{"formula": "Al3NO3", "sg": "R-3m, rhombohedral", "xc": "DFT (PBE)", "volume [Å³/atom]": 9.3}
{"formula": "Hf2SrBaO6", "sg": "P4/mmm, tetragonal", "xc": "PET-OMAD-S (machine-learned potential)", "volume [Å³/atom]": 14.0}
{"formula": "Ni2RhFe", "sg": "Pmm2, orthorhombic", "xc": "MACE-MPA-0 (machine-learned potential)", "bulk modulus [GPa]": 206}
{"formula": "WNbS4", "sg": "P-6m2, hexagonal", "xc": "LAK", "density of states within about 0.2 eV of the Fermi level [states/eV per atom]": 0.446}
{"formula": "WSnO5", "sg": "Pm, monoclinic", "xc": "DFT (PBEsol)", "mean distance from the Sn site to its 5 nearest neighbours [Å]": 2.044}
{"formula": "Sn2Ni2ZrHf", "sg": "R3m, rhombohedral", "case": "-2% strain applied along the [0001] axis", "xc": "GW (G0W0 from PBE)", "calculated band gap [eV]": 0.73}
{"formula": "TeMoO6", "sg": "Amm2, orthorhombic", "xc": "revTPSS", "remark": "doubtful: it includes the strain energy of another functional's geometry", "formation energy [eV/atom]": -1.14}
{"formula": "B3Al2Sb5", "sg": "I-4m2, tetragonal", "xc": "optB88-vdW", "calculated band gap [eV]": 0.23}
{"formula": "WIrCoAl", "sg": "P4mm", "xc": "DFT (r2SCAN)", "density of states within about 0.2 eV of the Fermi level [states/eV per atom]": 0.353, "mean Fermi velocity [10⁵ m/s]": 5.070}
{"formula": "Sr2HfPbO6", "sg": "Fm-3m", "xc": "DFT (PBEsol)", "lowest optical phonon at the zone centre (negative if imaginary) [cm⁻¹]": -186.2}
{"formula": "CuAl2", "sg": "P-3m1, trigonal", "case": "+3% isotropic strain within the (11-20) plane", "xc": "EAM (force field)", "remark": "doubtful: it relaxed to a cell whose proportions differ from the given one's by over 8%", "energy relative to the unstrained cell [meV/atom]": 12.69, "mean in-plane stress, positive in tension [GPa]": 4.097}
{"formula": "RuMn2O4", "sg": "Cmce, orthorhombic", "xc": "DFT (r2SCAN)", "magnetic moment [μB/atom]": 0.00}